Simulation summary

When monoclinic (P21/c) HfO2 with uncompensated vacancies on 6.25% of the O sites (stress-free, Hf32O60 cell) is calculated with HSE06 (remark: not checked against measurements), the shortest edge length of the pseudo-cubic unit cell is 5.119 Å, the intermediate pseudocubic lattice parameter is 5.173 Å and the max(a_pc, b_pc, c_pc) is 5.276 Å.

When tetragonal P42/nmc HfO2 with Cr substituting 12.5% of the cation sites and charge-compensating vacancies on 3.12% of the O sites (zero pressure, one Hf28Cr4O62 SQS) is calculated with LDA (remark: not checked against measurements; the tetragonal cell is distorted, and is tetragonal only on average), the shortest edge length of the pseudo-cubic unit cell is 4.976 Å, the intermediate pseudocubic lattice parameter is 5.016 Å and the max(a_pc, b_pc, c_pc) is 5.057 Å.

When monoclinic (P21/c) Hf0.5Zr0.5O2 with Y on 6.25% of cation sites and F on 3.12% of anion sites (zero pressure, one Hf15Zr15Y2O62F2 SQS) is calculated with PBEsol (remark: not checked against measurements), the shortest edge length of the pseudo-cubic unit cell is 5.145 Å, the intermediate pseudocubic lattice parameter is 5.201 Å and the max(a_pc, b_pc, c_pc) is 5.309 Å.

We ran r2SCAN on polar orthorhombic ZrO2 (space group Pca2₁) (coherent with the (111) plane of the polar phase at -3% biaxial strain, in its own most stable orientation) (remark: not checked against measurements) and found that its shortest edge length of the pseudo-cubic unit cell is 5.029 Å, its intermediate pseudocubic lattice parameter is 5.045 Å and its max(a_pc, b_pc, c_pc) is 5.214 Å.